Computed values

Q: What does rev-vdW-DF2 give for the reaction Rh(acac)(cod)* → Rh(cod)* + acac* on Rh(111) precovered with 1.3 acac per nm² (1.57 nm² cell, acac: acetylacetonate, cod: 1,5-cyclooctadiene)?
A: The length of the breaking Rh-O bond in the transition state is 2.65 Å, the magnitude of the imaginary frequency at the transition state in the rigid-slab approximation is 44 cm-1, the q_ads(TS), net Bader charge is -0.43 e and the zero-point energy contribution to the forward activation barrier is -0.04 eV.